Calculated properties

| Compound | Space group | Case | Functional | Remark | Result |
|---|---|---|---|---|---|
| a-In-Ga-Zn-O (In:Ga:Zn = 1:3:2) containing an H_i defect | - | charge -1, as a hydroxyl whose O is bonded to Zn at 2.05 Å, Zn at 2.15 Å, In at 2.30 Å, with the next O 1.96 Å from H | r²SCAN | a learned potential made the glass; this method's wavenumbers just missed their lab check | calculated harmonic O-H stretch frequency 3633 cm⁻¹; bond length d(O-H) 0.970 Å; Bader charge of H 0.60 e |
| NH2 adlayer on Al-terminated RuAl(100) | - | 1.07 nm² cell | rev-vdW-DF2 | the surface itself rearranges | work function at a coverage of 14.0 per nm² 3.09 eV; average net Bader charge on each adsorbate at 14.0 nm^-2 -0.81 e |
| amorphous SiO2 of ordinary density, built by bond switching | - | reaction Si-O + NH3 → Si-NH2 + H-O of one molecule with one Si-O bond, at one 1.64 Å bond picked for a low product, with the attacked Si bonded to 4 O, and the leaving O to 2 Si at an angle of 143° to the bond, before the molecule comes | r2SCAN+rVV10 | the glass is a bond-switching model | net atomic charge on the attacked Si (Bader) 3.26 e; Bader charge on the leaving O atom -1.63 e |
| free pair of neutral phosphorus and mercury atoms | - | lowest electronic state found, spin-unrestricted | scalar-relativistic r2SCAN | - | Nα − Nβ at R = 0.6 Å 1; Nα − Nβ at R = 0.7 Å 1; Nα − Nβ at R = 0.8 Å 1; Nα − Nβ at R = 0.9 Å 1; Nα − Nβ at R = 1 Å 1; Nα − Nβ at R = 1.1 Å 1 |
| Rh(111) with a terrace O coverage of 1.0 nm⁻² | - | etch step *Rh + *O → RhO(g) (the Rh is an adatom, and takes O from the terrace), 0.99 nm² cell | rev-vdW-DF2//r2SCAN+rVV10 | not checked against measurements; its electronic state is in doubt; r2SCAN+rVV10's magnetism here may be an artefact; the open-shell product is less sure | overall barrier height with desorption, max(Ej − Ei) for state j after state i 4.43 eV |
| substitutional hydrogen on an oxygen site (H_O) in amorphous InGaZnO4 | - | - | HSE | a learned potential made the glass; not checked against measurements | standard deviation over vacancy sites of the energy change per H on trapping H from H2 gas, charge 0 for the empty and +1 for the filled vacancy, Fermi level at the conduction band minimum (CBM) 0.36 eV; standard deviation over vacancy sites of the energy change per H on trapping H from H2 gas, charge +2 for the empty and +1 for the filled vacancy, Fermi level at the conduction band minimum (CBM) 0.43 eV |
| C impurity at the bcc Mo Σ9 (114)[1-10] symmetric tilt GB | - | interstitial, 2.37 solute atoms per nm² | LAK + Landauer transport | the same calculation in r2SCAN missed its lab check on pure metals' clean boundaries; may not be converged | added area-specific resistance vs. the undoped boundary 0.094 fΩ m²; specific resistance 1.05 fΩ m²; 1 − T̄ (T̄ = mean electron transmission probability) 55.4 %; Landauer conductance per unit area 0.5280 ×10¹⁵ S/m² |
| monoclinic ZrO2 | P21/c | B on Zr's site, charge -1, B relaxed off the site, like an interstitial beside a vacancy, no free-carrier scattering, 1e20 defects/cm³ | HSE06 (partly with r2SCAN force constants) + T-matrix and Boltzmann transport | the same calculation in r2SCAN missed its lab check on dopants that give free carriers; the defect's scattering is probably a little low; the host's anharmonic force constants fit less well than usual | mode-averaged phonon-defect scattering rate at ν = 1.5 THz 6.6 ns⁻¹; mode-averaged phonon-defect scattering rate at ν = 2 THz 22 ns⁻¹; mode-averaged phonon-defect scattering rate at ν = 3 THz 96 ns⁻¹; mode-averaged phonon-defect scattering rate at ν = 4 THz 130 ns⁻¹; mode-averaged phonon-defect scattering rate at ν = 6 THz 170 ns⁻¹; mode-averaged phonon-defect scattering rate at ν = 8 THz 200 ns⁻¹ |
| monoclinic HfO2 | P21/c | S on O's site, charge +3, spin 1/2, on the O site with 3 Hf at a mean 2.08 Å, about C1 symmetry, nucleus: S with 2 O at 1.70 to 1.98 Å and 3 Hf at 2.49 to 2.84 Å, part of the defect and with the most spin | HSE | this charge is never the stable one; the sign means little, as η is near 1 | ³³S NQCC -51.2 MHz; EFG asymmetry (Vxx − Vyy)/Vzz 0.95 |
| Cl:Si(001)-2×1 | - | band of the Ge-Cl stretch of Cl bonded to Ge (one mode per cell) at the reacting site before the step SiCl2(g) + Cl* → SiCl3* (at a surface Ge atom next to Ge), 2.4 nm² cell | GGA-PBEsol | not checked against measurements | infrared band strength per cell for out-of-plane polarisation 7.5 km/mol |
| gas-phase ion-pair process e⁻ + Ga(O2CH)3 → Ga(O2CH)2⁺ + O2CH⁻ + e⁻ | - | - | ωB97M-V//ωB97X-D3(BJ) | not checked against measurements | 0 K thermochemical limit for the reaction 8.23 eV |
| gas-phase reaction YCl2Br → YCl2 + Br | - | - | ωB97M-V//PBE0-D3(BJ) | not checked against measurements | bond-breaking enthalpy at 298 K 446.3 kJ/mol; reaction Gibbs energy, ΔrG, at T = 298 K and p = 1 bar 409 kJ/mol; reaction Gibbs energy, ΔrG, at T = 500 K and p = 1 bar 382 kJ/mol; reaction Gibbs energy, ΔrG, at T = 700 K and p = 1 bar 355 kJ/mol |
| NO adsorbed on Ni/Si-terminated NiSi(111) | - | - | r2SCAN+rVV10//rev-vdW-DF2 | the same calculation in rev-vdW-DF2 missed its lab check | adsorption energy (negative values indicate binding) -2.98 eV; energy of formation from NH3(g), H2O(g) and H2(g) 1.47 eV |
| the reaction CH3CH(CH3)NCH* → CH3C(CH3)NCH* + H* on Si-terminated CoSi2(111) | - | - | harmonic transition-state theory on r2SCAN+rVV10//rev-vdW-DF2 | the same calculation in rev-vdW-DF2 missed its lab check on barriers | log10 of the forward rate constant in s⁻¹ at 200 °C 1.5; log10 of the forward rate constant in s⁻¹ at 300 °C 3.5; log10 of the forward rate constant in s⁻¹ at 400 °C 4.8; common logarithm of the rate constant of the back reaction in s⁻¹ per site, at 300 °C and unit coverages 4.6 |
| the reaction NO* → N* + O* on Si-terminated IrSi(011) (axes b < a < c) | - | - | harmonic transition-state theory on RPBE//rev-vdW-DF2 | - | log10 of the forward rate constant in s⁻¹ at 200 °C 8.8; log10 of the forward rate constant in s⁻¹ at 300 °C 9.6; log10 of the forward rate constant in s⁻¹ at 400 °C 10.1; common logarithm of the rate constant of the back reaction in s⁻¹ per site, at 300 °C and unit coverages 2.8 |
| bare Ru(0001) | - | reaction CoCp(CO)2 → Co(C5H5)(CO)* + CO* (CoCp(CO)2 = dicarbonyl(cyclopentadienyl)cobalt) at a full inhibitor layer of aniline (bound by aniline → C6H6N* + ½ H2; 1.9 per nm²), less one molecule per cell,, 1.57 nm² cell | r2SCAN+rVV10 | not checked against measurements | energy of the transition state with respect to the separated reactants -3.42 eV; Ea from the adsorbed state 0.59 eV; adsorbed-product state energy with respect to the isolated reactants -4.32 eV |
| amorphous TiO2 film surface with an areal OH density of 4.1/nm² | - | H2O adsorbed on a full inhibitor layer of butanethiol (bound by BuSH + OH* → C4H9S* + H2O; 2.7 per nm²), 1.46 nm² cell | transition-state theory on rev-vdW-DF2//r2SCAN+rVV10 | r2SCAN+rVV10 missed its lab check on layers' densities and losses; one patch of a glass that a learned potential made | Arrhenius Ea for molecular desorption at 250 °C 0.64 eV; log10 of the rate coefficient for molecular desorption in s⁻¹ at 150 °C 8.2; log10 of the rate coefficient for molecular desorption in s⁻¹ at 250 °C 9.7; log10 of the rate coefficient for molecular desorption in s⁻¹ at 350 °C 10.7; log10 of the rate coefficient for molecular desorption in s⁻¹ at 450 °C 11.3 |
| polar orthorhombic (Pca21) HfO2 with Ba on 3.12% of the cation sites and compensating vacancies on 1.56% of the O sites | - | clamped to the polar phase's (001) plane at +2% biaxial strain, in its own lowest orientation, one quasi-random Hf31BaO63 cell | HSE06 on r2SCAN+rVV10 geometries | not checked against measurements | energy of the highest filled state with respect to the polar Pca2_1 film's, with the anions as the alignment reference -0.09 eV; conduction band edge relative to that of the polar Pca21 film, with levels aligned at the anions 0.14 eV |
| the gas-phase dissociative electron attachment e⁻ + CaMe2 → CaMe + CH3⁻ | - | - | r2SCAN-D4//ωB97X-D3(BJ) | not checked against measurements | 0 K thermochemical limit for the reaction 2.05 eV |
| free pair of neutral oxygen and rubidium atoms | - | lowest electronic state found, relative to the separate atoms | scalar-relativistic MP2 | not checked against measurements | pair interaction energy at an interatomic distance of 1.6 Å 0.656 eV; pair interaction energy at an interatomic distance of 1.8 Å -1.506 eV; pair interaction energy at an interatomic distance of 2 Å -2.530 eV |
| reaction ZrCl4* → ZrCl3* + Cl* on Si-terminated ZrSi2(021) (axes c < a < b) | - | - | optB88-vdW//rev-vdW-DF2 | this method puts whole depositions too far uphill | ΔE of reaction with adsorbates at infinite separation -0.62 eV |
| polar orthorhombic (Pca21) HfO2 with Ba on 6.25% of the cation sites and Mo on 6.25% of the cation sites | - | stress-free, one quasi-random Hf28Ba2Mo2O64 cell | r2SCAN+rVV10 | - | density (ρ) 9.852 g/cc; effective polar phonon wavenumber 263 cm⁻¹ |
| β-trisilicon tetranitride | P63/m | point defect Mg_Si, charge -2, no free-carrier scattering, 1e20 defects/cm³, averaged over directions | r2SCAN + T-matrix and Boltzmann transport | this method missed its lab check on dopants that give free carriers; the defect's scattering is probably a little low; this method makes the pure crystal's conductivity far too high | lattice thermal conductivity (T = 300 K, boundary mean free path Λb = 20 nm) 17.9 W/(m·K); lattice thermal conductivity (T = 300 K, boundary mean free path Λb = 100 nm) 35.6 W/(m·K); lattice thermal conductivity (T = 300 K, boundary mean free path Λb = 1000 nm) 67.6 W/(m·K) |
| Ruddlesden-Popper-type Ca2SnO4 | - | stress-free, space group Pbca, the ideal Ruddlesden-Popper cell's axes a ≤ b, single domain at 0 K and fixed strain | r2SCAN+rVV10 with PBEsol's Born charges and ε∞ | not checked against measurements | b-axis large-signal dielectric constant κ for a ±1 MV/cm field swing 13.1; induced dipole moment per unit volume along b in a 1 MV/cm field 1.07 μC/cm²; energy storage density at 1 MV/cm along b 0.54 J/cm³ |